{"compound": "Y₂FeCrO₆", "space_group": "#14", "method": "r²SCAN", "bulk modulus [GPa]": 200}
{"compound": "Ta2MnAl3", "space_group": "R-3m", "method": "r²SCAN", "bulk modulus [GPa]": 161}
{"compound": "SrPd3P2", "space_group": "C2/m", "method": "r²SCAN", "bulk modulus [GPa]": 116}
{"compound": "Pt₂GaSb", "space_group": "#31", "method": "r2SCAN+rVV10", "bulk modulus [GPa]": 151}
{"compound": "Rb₂InGe₄As₇", "space_group": "#8", "method": "r²SCAN", "bulk modulus [GPa]": 23}
{"compound": "Al₂SiTe", "space_group": "#33", "method": "r²SCAN", "bulk modulus [GPa]": 58}
{"compound": "LiVO₃", "space_group": "#161", "method": "r²SCAN", "bulk modulus [GPa]": 107}
{"compound": "Ca₂Ag₅", "space_group": "#72", "method": "r²SCAN", "bulk modulus [GPa]": 57}
{"compound": "Zr₂MoIn", "space_group": "#123", "method": "r²SCAN", "bulk modulus [GPa]": 123}
{"compound": "Ba2InTaO6", "space_group": "Fm-3m", "method": "r²SCAN", "bulk modulus [GPa]": 160}
{"compound": "MgBeSn₂Sb₄", "space_group": "#82", "method": "r2SCAN+rVV10", "bulk modulus [GPa]": 47}
{"compound": "CaMn₂O₄", "space_group": "#57", "method": "r2SCAN+U", "bulk modulus [GPa]": 127}
{"compound": "Y₂Ge₂O₇", "space_group": "#96", "method": "r²SCAN", "bulk modulus [GPa]": 147}
{"compound": "Y₂TeS₂", "space_group": "#71", "method": "r2SCAN+rVV10", "bulk modulus [GPa]": 52}
{"compound": "Y3MnNi8", "space_group": "R3m", "method": "r²SCAN", "bulk modulus [GPa]": 134}
{"compound": "Lu₂Te₃", "space_group": "#70", "method": "r²SCAN", "bulk modulus [GPa]": 36}